Calculated properties

Cu5HfZn7 (No. 44) by r2SCAN => density of states at the Fermi level 0.42 per eV per atom
In2PtTi (No. 63) by r2SCAN => density of states at the Fermi level 0.30 per eV per atom
NiRhTi4 (No. 123) by r2SCAN => density of states at the Fermi level 0.60 per eV per atom
C2PZr4 (No. 63) by r2SCAN => density of states at the Fermi level 0.30 per eV per atom
Ca3Sn12Y (No. 123) by r2SCAN => density of states at the Fermi level 0.37 per eV per atom
Ca2Rh3Sn5 (Cmc21) by r2SCAN => density of states at the Fermi level 0.54 per eV per atom
AgLa2Pt (No. 11) by r2SCAN => density of states at the Fermi level 0.88 per eV per atom
InPt2Zn (No. 123) by r2SCAN => density of states at the Fermi level 0.33 per eV per atom
Ag12AlSn3 (No. 123) by r2SCAN => density of states at the Fermi level 0.29 per eV per atom
Mn3RuTa2 (No. 194) by r2SCAN => density of states at the Fermi level 0.74 per eV per atom
GaIn2Zn2 (No. 127) by r2SCAN => density of states at the Fermi level 0.39 per eV per atom
MgTaZr (No. 67) by r2SCAN => density of states at the Fermi level 0.92 per eV per atom
B6Fe5 (No. 65) by r2SCAN => density of states at the Fermi level 0.47 per eV per atom
Pt6SnTl (No. 123) by r2SCAN => density of states at the Fermi level 0.53 per eV per atom
LaYCuSi3 (Fmmm) by r2SCAN => density of states at the Fermi level 0.29 per eV per atom
Rh2Zn (No. 8) by r2SCAN => density of states at the Fermi level 0.86 per eV per atom